First-principles data

revTPSS gives rock-salt germanium carbide [Fm-3m, no. 225] (remark: doubtful: it includes the strain energy of another functional's geometry) a ΔE_f of 1.01 eV atom⁻¹.

SevenNet-l3i5 (machine-learned potential) predicts that BaNbO3 [P63/mmc] has a ΔE_f of -2.68 eV atom⁻¹.

DFT (PBE) predicts that an ultrathin sheet of SnCdSe2 (tin cadmium selenide) (+3% uniaxial strain along the shortest lattice vector, other dimensions fixed) has a calculated smallest direct gap of 1.504 eV.

rev-vdW-DF2 gives ordered SnS0.5Se0.5 [Amm2, no. 38] an average volume per atom of 25.5 Å^3/atom.

hybrid DFT (HSE06) predicts that an ultrathin sheet of W3S5Te (remark: doubtful) has an electron affinity (EA) of 3.17 eV.

Experiment gives ZrO2 (Fm-3m) a band gap of 5.8 eV (cubic fluorite, indirect). GW (G0W0@PBE) predicts that cubic zirconium oxide has a calculated energy band gap of 4.77 eV.

PBE+D3(BJ) predicts that ordered MoS0.75SeTe0.25 [Cm, no. 8] has a calculated smallest direct gap of 1.057 eV.

AM05 predicts that gamma-Fe2SiO4 [Fd-3m] has a calculated energy band gap of 0.00 eV.

DFT (PBEsol) predicts that HfMo4CN4 [Imm2, no. 44] has a calculated density of 10.02 g/cm^3, a mean nearest-neighbor separation of 2.134 Å, a cell length a of 3.021 Å, a lattice parameter b of 4.228 Å, a lattice constant c of 16.36 Å and a mean distance d_avg of the 6 nearest atoms from the Mo site of 2.216 Å.

DFT (PBEsol) gives γ-Ge3N4 [Fd-3m] an average volume per atom of 10.0 Å^3/atom.

DFT (LDA) gives a sheet of W2S3Se (+1% uniaxial strain in its plane, at right angles to a shortest lattice vector) (remark: doubtful) an electron affinity (EA) of 3.81 eV.

DFT (PBEsol) predicts that Ga7P3Sb4 [R3m] (+1% uniaxial strain along [0001]) has a cell length a of 4.114 Å, a lattice constant c of 71.49 Å, a calculated density of 5.078 g/cm^3, a mean nearest-neighbor separation of 2.474 Å, a shortest Sb–neighbor distance in the first coordination shell of 2.579 Å and a longest Sb bond length in the first coordination shell of 2.671 Å.

PBE+D3(BJ) predicts that ScB7N8 [Cm, no. 8] (+3% axial strain in the [010] direction) has an energy difference ΔE with respect to the unstrained lattice of 17.42 meV atom⁻¹ and a stress along the uniaxial loading direction (positive for tension) of 19.54 GPa.

WC gives TaWN2 (tantalum tungsten nitride) [P3m1, no. 156] (+1% axial strain in the [0001] direction) a calculated energy band gap of 0.00 eV.

PET-OMat-S (machine-learned potential) gives VSi5C5Sn [Cm, no. 8] a min. optical phonon freq. at Γ (imag. as negative) of 122.8 1/cm.

DFT (PBEsol) gives intermetallic Zr2Nb2WRe [C2/m, no. 12] a calculated density of 11.01 g/cm^3, a mean nearest-neighbor separation of 2.824 Å, a cell length a of 9.235 Å, a lattice parameter b of 5.481 Å, a lattice constant c of 5.327 Å and a β angle of the conventional unit cell of 124.3 deg.

DFT (PBE) predicts that RuBiFe2O6 (ruthenium bismuth iron oxide) [R3, no. 146] (at 3 GPa) has an average volume per atom of 11.6 Å^3/atom.

PBE+D3(BJ) predicts that NbW3S8 (niobium tungsten sulfide) [Imm2, no. 44] has a ΔE_f of -1.00 eV atom⁻¹.

PBE+D3(BJ) gives Ge2CO2 [I-4m2, no. 119] (+0.5% isotropic strain within the (001) plane) an ε(0) of 9.2.

rev-vdW-DF2 gives ordered WS0.5Se1.5 [C2/m, no. 12] (under +4.5% shear between [010] and [100]) a directional harmonic mean hole mass ⟨1/m_h*⟩⁻¹ of 0.882 m₀, an energy difference ΔE with respect to the unstrained lattice of 2.262 meV atom⁻¹ and a shear stress σ_s of 0.758 GPa.

DFT (LDA) gives WSTe [Cm, no. 8] (-2.4% strain along [100], no Poisson relaxation) a directional harmonic mean hole mass ⟨1/m_h*⟩⁻¹ of 0.914 m₀.

DFT (PBE) gives LuScTa2O8 (lutetium scandium tantalum oxide) [C2, no. 5] (-3% isotropic strain within the (001) plane) an average volume per atom of 11.4 Å^3/atom.

DFT (PBE) gives TaO2 [Pbca] a density of states N(E) averaged over approximately E_F ± 0.4 eV of 0.483 states/eV per atom and an energy relative to the I41/a phase of 101.8 meV atom⁻¹.

DFT (LDA) gives TiSiS4 [P-4m2] a CBM effective mass of 1.11 m₀.